Computed values

## monoclinic ZrO2 (P21/c), Ga on Zr's site next to Nb on Zr's site, charge -1, spin 1/2, about C1 symmetry, nucleus: O with 1 Nb at 2.00 Å and 2 Zr at 2.10 to 2.14 Å, 2.0 Å from the atom with the most spin
hybrid DFT (HSE06) results
remark: the sign means little, as η is near 1
quadrupole coupling eQVzz/h of ¹⁷O: -1.43 MHz
field-gradient asymmetry η: 0.90

## amorphous SiO2 terminated with free OH groups at 1.4 per nm², etch step (*O)2Si(OH)2 + H2O(g) → (*O)Si(OH)3 + *OH (H2O breaking the Si-O back bond; once the site has reacted with 1 H2O), at the Si that starts bonded to O at 1.61, O at 1.63, O at 1.63 and O at 1.64 Å, whose 1.61 Å bond breaks, 1.45 nm² cell
transition-state theory on RPBE//r2SCAN+rVV10 results
remark: r2SCAN+rVV10 missed its lab check on barriers; one patch of a glass that a learned potential made; one site of one small amorphous model; the surface is metastable, as it has a lower form
log10 of the rate of crossing the barrier in s⁻¹ (from the gas at 1 Torr, per free site, 25 °C): -25.6
log10 of the rate of crossing the barrier in s⁻¹ (from the gas at 1 Torr, per free site, 250 °C): -14.0
log10 of the rate of crossing the barrier in s⁻¹ (from the gas at 1 Torr, per free site, 600 °C): -7.7

## amorphous 3:1:2 indium-gallium-zinc oxide, In atom (bonded to 6 O; 3.90 Å from the defect) at an O vacancy holding one H (charge +1; as H on metal; the missing O was bonded to 3 In and 1 Ga; nearest metals Ga at 1.9 Å, In at 2.2 Å, In at 2.3 Å, In at 2.7 Å and Zn at 3.0 Å)
HSE06 on r2SCAN geometries results
remark: such values missed their lab check, which had only other elements; a learned potential made the glass
quadrupole coupling C_Q of ¹¹⁵In: -326 MHz

## amorphous WO3, reaction W-O + H2O → W-OH + H-O of one molecule with one W-O bond, at one 1.94 Å bond picked as typical, with the attacked W bonded to 6 O, and the leaving O to 2 W at an angle of 121° to the bond
PBE0-D3(BJ) on r2SCAN+rVV10 geometries results
remark: the same calculation in r2SCAN+rVV10 missed its lab check on reaction energies; a learned potential made the glass; other bonds change too; its cells are open ones, with large voids; the search is unsure in glasses with a metal
reaction energy (from the free gas and the empty glass, negative if favourable): 0.13 eV